Simulation summary

Ti2SiGe [C2/m], +2% biaxial strain in the (001) plane by DFT (PBE) => lowest q = 0 optical phonon frequency ν_opt (minus sign if imaginary) 17.25 1/cm